* CIN (R3m): HSE06+D3 computed energy band gap 5.78 eV
* trigonal TeAs2 (P-3m1, #164), +1.5% uniaxial strain along [1-100], other dimensions held: r2SCAN0 (remark: doubtful) computed energy band gap 0.32 eV
* orthorhombic ZnSiSb2 (Pna21, #33): HSE computed energy band gap 0.99 eV
* tetragonal LaIrPdSb2 (P4/nmm, #129), -1.5% uniaxial strain along [001]: GGA-PBEsol computed energy band gap 0.00 eV
* cubic gallium monosulfide (Fm-3m, #225): r2SCAN+D4 computed energy band gap 0.00 eV; vs experiment: GaS (β): band gap 2.5 eV (indirect)
* tetragonal CaAg2SnSe4 (I-42m, #121), on the lattice of CaAg2SnS4: HSE computed energy band gap 1.85 eV
* orthorhombic Nb6Cr5Ni (Immm, #71), on the lattice of Nb6Mo5Ni: HISS computed energy band gap 0.00 eV
* tetragonal Cs2NaSbClF5 (I4mm, #107): GGA-PBEsol computed energy band gap 3.81 eV
* Y4Zn3Ga (R-3m): r2SCAN-L computed energy band gap 0.00 eV
* tetragonal NiIrCu6 (P4/mmm, #123), +2% biaxial strain in the (001) plane: HSE computed energy band gap 0.00 eV
* C20H16Br2 (P-1), at 3 GPa: r2SCANh computed energy band gap 3.83 eV
* MnCu2Ga (Fm-3m), started as Fm-3m: PBEsol+DMFT computed energy band gap 0.00 eV
* hexagonal Y3PdIn5 (P-62m, #189), +1.5% uniaxial strain along [1-100]: GGA-PBEsol computed energy band gap 0.00 eV
* ThTeF2 (Pmmn): GGA-PBEsol computed energy band gap 1.23 eV
* monoclinic TlRbLi2TeSe (Pm, #6), +1.5% biaxial strain in the (001) plane: HSE computed energy band gap 2.05 eV
* Co3Ga2Ge2 (R-3m): GGA-PBEsol computed energy band gap 0.00 eV
* triclinic C4H9NO2Se (P-1, #2), on the lattice of C4H9NO2S: r2SCANh computed energy band gap 4.96 eV
* LiRhSe2 (P-3m1), at 8 GPa: PBEsol+DMFT computed energy band gap 0.49 eV
* tetragonal tungsten(IV) fluoride (I4/mmm, #139): HSE computed energy band gap 0.00 eV
* trigonal Ga2Al4As3Bi3 (P3m1, #156), on the lattice of Ga2Al4As3Sb3: TASK computed energy band gap 0.00 eV
* In5GaAlAs7 (R3m): r²SCAN computed energy band gap 0.00 eV
* monoclinic Al7P6Sb (Cm, #8), +1.5% uniaxial strain along [010], other dimensions held: BEEF-vdW computed energy band gap 0.91 eV
* V4TiC5 (R-3m): DFT-LDA computed energy band gap 0.00 eV
* orthorhombic PbSnMgTe3 (Imm2, #44), +3% biaxial strain in the (100) plane: QSGW computed energy band gap 0.43 eV